Calculated properties

Task: estimate the G0W0 from r2SCAN, before the exciton result for monoclinic B3P3N8 (Cc, #9).
Answer: calculated G0W0 band gap without excitonic effects 5.70 eV

Task: estimate the r2SCAN+U result for monoclinic AgMnSbO4F2 (P21/c, #14).
Answer: volume 12 Å³ per atom

Q: What does r²SCAN give for tetragonal TaFe3 intermetallic (P4/mmm, #123)?
A: The bulk modulus B0 is 183 GPa.

Task: estimate the HSE06 result for hexagonal KCuTe (potassium copper telluride) (P63/mmc, #194).
Answer: calculated VBM–CBM gap 1.6 eV

When B2O3 (phase not stated) is measured, the formation enthalpy is -1273.5 kJ/mol (298.15 K).
Task: estimate the r2SCAN0 result for B2O3 (Pbcn).
Answer: formation energy -2.6 eV atom⁻¹

Task: estimate the r2SCAN+rVV10 result for trigonal AgPtSe2 (silver platinum selenide) (P-3, #147).
Answer: theoretical density 9.52 g/cm^3, energy above the convex hull of competing phases 44 meV atom⁻¹, crystal binding energy relative to isolated atoms 3.96 eV atom⁻¹ and N(EF) 0.28 per eV per atom

Task: estimate the r2SCAN+D4 result for trigonal Bi2Ge2Se5 (P-3m1, #164).
Answer: formation energy -0.3 eV atom⁻¹

Task: estimate the r2SCAN+U result for trigonal CsFe3Mo2O11 (cesium iron molybdenum oxide) (P321, #150).
Answer: volume 16 Å³ per atom